Within r2SCAN+SOC, perovskite HgTiO3 in R-3c, rhombohedral is found to have a valence-band spin-splitting energy of 0.00 meV, a linear spin-splitting coefficient for holes of 0.00 eV Å, a spin-orbit-induced spin splitting in the conduction band of 0.00 meV and a spin-splitting parameter α of the conduction band of 0.00 eV Å.
Within r2SCAN, GaTi4N3 in P6_3/mmc, hexagonal is found to have an electric field gradient Vzz at Ga of -14.6 ×10²¹ V/m², a ηQ(Ga) of 0.00, a magnitude of e²qQ/h at the Ga site of 60.3 MHz and a highest-frequency Ga NQR line of 30.1 MHz.
RuTa2O7F in Cmmm was studied in r2SCAN, where its binding energy per atom relative to free atoms (SOC included) equals 6.30 eV per atom.
Within r2SCAN, CaC2 in C2/m, monoclinic is found to have an average QTAIM atomic volume of Ca of 13.0 Å^3 and an average QTAIM atomic volume of C of 17.4 Å^3.
Within r2SCAN, the 119Sn Mössbauer effect in HfSn(PO4)2 in C2/m, monoclinic is found to have a Sn IS vs. CaSnO3 or SnO2 of 4.60 mm/s, a Sn quadrupole splitting of 0.85 mm/s, an electric field gradient Vzz at Sn of -9.80 ×10²¹ V/m² and a ηQ(Sn) of 0.51.
CaMn2Cl6 in C2/m, monoclinic was studied in r2SCAN+U+rVV10, where its Curie-Weiss temperature θCW equals 14 K.
Within r2SCAN, Zr3Cu3Zn8 in Immm, orthorhombic is found to have a mean Bader effective charge QB of Zr of 1.48 e, a mean Bader effective charge QB of Cu of -0.34 e and a mean Bader effective charge QB of Zn of -0.43 e.
Within r2SCAN, Sn4SbAs5 in I4/mmm, tetragonal is found to have a plasma frequency ωp of 7.98 eV, an RMS Fermi velocity of 12.7 ×10⁵ m/s, a figure of merit ρ0λ of 10.3 ×10⁻¹⁶ Ω m², a lowest free-carrier plasma energy of 7.87 eV, a maximum plasma energy ħω_p of 8.19 eV and a product of resistivity and electron mean free path along the most favourable axis of 10.1 ×10⁻¹⁶ Ω m².
Within r2SCAN, Nd2V2O4(SeO3)4·H2O in C2/c, monoclinic is found to have an electron m* (∥ c) of 5.5 m0.
Within r2SCAN+U shifted to the HSE06 gap, V(SO4)F in P-1, triclinic is found to have a long-wavelength index of refraction of 1.71, an electronic part of the relative permittivity (εel) of 2.92, a refractive index at 589 nm of 1.74, a birefringence Δn at long wavelengths of 0.065, a birefringence at 589 nm of 0.076 and an Abbe number of 26.
Within r2SCAN, Zr6IrPd in I4/mmm, tetragonal is found to have an imaginary dielectric function ε2 (interband only) at 3 eV of 13 and an imaginary dielectric function ε2 (interband only) at 5 eV of 10.
Within r2SCAN, NiAuGe2 in P-3m1 is found to have a shear modulus of 39.6 GPa, an E-modulus of 108 GPa, a Poisson ratio (ν) of 0.36, a density of 10.3 g cm⁻³, a bulk modulus −V(∂P/∂V) of 127 GPa and a universal anisotropy index A^U of 0.45.
CaPb3 in Pm-3m, cubic was studied in r2SCAN, where its mean Bader effective charge QB of Ca equals 1.34 e and its mean Bader effective charge QB of Pb equals -0.45 e.
Within r2SCAN, TaNi2Pt in I-4m2, tetragonal is found to have an optical absorption per unit volume of a small spherical particle in water between 400 and 700 nm of 7.4 μm²/μm³ and an optical absorption per unit volume of a small spherical particle in water between 700 and 1350 nm of 3.5 μm²/μm³.
Within r2SCAN, Ba6AuZn2N in P21/c is found to have a PDOS(EF) of barium 5d orbitals per eV per atom of Ba of 0.62, a PDOS(EF) of gold 5d orbitals per eV per atom of Au of 0.020, a PDOS(EF) of zinc 3d orbitals per eV per atom of Zn of 0.002 and a PDOS(EF) of nitrogen 2p orbitals per eV per atom of N of 0.12.
Within r2SCAN+U, RaSr2Mn2Si4O14 in C2, monoclinic is found to have a compression modulus of 104 GPa.
Within r2SCAN shifted to the HSE06 gap, LiNdBe2H8 in P-3, trigonal (remark: 4f levels left out) is found to have a lowest photon energy with direct absorption coefficient α_dir ≥ 1 μm⁻¹ of 4.06 eV, a calculated excess of the optical onset over the energy gap of 0.11 eV, a lowest photon energy with direct absorption coefficient α_dir ≥ 10 μm⁻¹ of 4.31 eV, an α_direct at λ = 589 nm of 0.00 per μm and an ideal solar cell efficiency for a 0.5 μm thick absorber with direct absorption only of 0.0 %.
Within r2SCAN+U+rVV10 shifted to the HSE06 gap, Rb3LiCr2Br9 in P-3m1 is found to have a calculated excess of the optical onset over the energy gap of 0.09 eV, a lowest photon energy with direct absorption coefficient α_dir ≥ 10 μm⁻¹ of 0.58 eV, an α_direct at λ = 589 nm of 5.6 per μm and an ideal solar cell efficiency for a 0.5 μm thick absorber with direct absorption only of 8.5 %.
Within r2SCAN, CaCu4Au8 in I4/mmm, tetragonal is found to have an electronic density of states at the Fermi level N(EF) of 0.26 per eV per atom.
Within r2SCAN, Ba3Mg2In7 in R-3m, rhombohedral is found to have an elastic stiffness constant C11 of 69.3 GPa, an elastic stiffness constant C12 of 19.8 GPa, an elastic stiffness constant C13 of 24.0 GPa, an elastic stiffness constant C33 of 70.3 GPa, an elastic stiffness constant C44 of 26.3 GPa and an elastic stiffness constant C14 of -1.5 GPa.
CoPdAs4 in P2/m was studied in r2SCAN, where its E_f equals -0.3 eV per atom.
Ba2LaPaS6 in P2_1/c, monoclinic was studied in HSE06, where its calculated VBM–CBM gap equals 3.2 eV.
Y5Pd4Ag in P4/mmm was studied in r2SCAN, where its electronic density of states at the Fermi level N(EF) equals 0.60 per eV per atom.
Within HSE06, CsZnMoF6 in Imma, orthorhombic is found to have a maximum absolute local magnetic moment on Mo (atomic-sphere integration) of 1.73 μB.
NiAs-type CrTe in P63/mmc was studied in r2SCAN, where its ρ × λ (worst axis) equals 35.5 ×10⁻¹⁶ Ω m² and its transport spin polarization equals 100 %.
Within r2SCAN+U, K2ScPuO6 in Fm-3m, cubic is found to have a V/N of 14 Å³/atom.
Within r2SCAN+rVV10 shifted to the HSE06 gap, LaPuH2Cl4 in P-6m2, hexagonal is found to have a lowest photon energy with direct absorption coefficient α_dir ≥ 1 μm⁻¹ of 3.49 eV, a calculated excess of the optical onset over the energy gap of 0.05 eV, a lowest photon energy with direct absorption coefficient α_dir ≥ 10 μm⁻¹ of 5.94 eV, an α_direct at λ = 589 nm of 0.00 per μm and an ideal solar cell efficiency for a 0.5 μm thick absorber with direct absorption only of 0.7 %.
Within r2SCAN, Rh5Cu in P4/mmm, tetragonal is found to have a CIELAB lightness of 91, an a* value of 0.00, a yellowness (b*) of 3 and a C* (CIELAB color) of 3.
Within r2SCAN+U, Rb2LiVCl6 in C2/m, monoclinic is found to have a Curie-Weiss temperature θCW of 1.4 K.
SrAuAs2 in Cmcm, orthorhombic was studied in r2SCAN, where its N(EF) with SOC equals 0.40 per eV per atom.
RbPuSn2F8 in P2/m, monoclinic was studied in r2SCAN+rVV10, where its V/N equals 17 Å³/atom.
RbAgSnTe3 in P2_1/m, monoclinic was studied in r2SCAN+rVV10, where its electric field gradient Vzz at Rb equals -1.95 ×10²¹ V/m², its ηQ(Rb) equals 0.40, its magnitude of e²qQ/h at the Rb site equals 6.31 MHz, its highest-frequency Rb NQR line equals 3.24 MHz, its electric field gradient Vzz at Ag equals 1.23 ×10²¹ V/m² and its ηQ(Ag) equals 0.04.